DFT results

DFT-LDA gives AuPAs (space group P3m1) a density of states within about 0.2 eV of the Fermi level of 0.399 states/eV per atom. HSE06 hybrid DFT gives TiZrSn2Sb2 (space group P4mm) a density of states within about 0.2 eV of the Fermi level of 0.376 states/eV per atom. HSE06 hybrid DFT predicts that InGa4AlSb6 (space group P3m1) (remark: doubtful: it includes the strain energy of another functional's geometry) has a formation energy of -0.24 eV per atom. GGA-PBEsol predicts that Ta2CB (space group P-3m1) (remark: without LO-TO splitting) has a highest zone-center phonon frequency of 644 cm⁻¹. r2SCAN meta-GGA predicts that CaZrSiGeO7 (space group P1) has a mean electronic relative permittivity of 3.287 and a long-wavelength refractive index (mean over directions) of 1.813. HSE06 hybrid DFT predicts that AgAu2TeSe3Cl (space group Cm) has a calculated band gap of 1.71 eV. GGA-PBEsol predicts that BaLaSn2O6 (space group Fm-3m) (remark: without LO-TO splitting) has a highest zone-center phonon frequency of 577 cm⁻¹. HSE06 hybrid DFT predicts that CdZn5S4Te2 (space group P3m1) has a calculated smallest direct gap of 0.475 eV.